Computed values

crystal  theory  remark  grain boundary energy per unit area [J m⁻²]
the Σ11 (554)/(-1-18)[1-10] asymmetric tilt grain boundary in bcc Mo  RPBE  the same calculation in r2SCAN missed its lab check  1.925
the asymmetric 45.0° grain boundary (4 -4 1)/(-1 -14 10) (Σ99) in fcc Cu  RPBE  not checked against measurements  0.81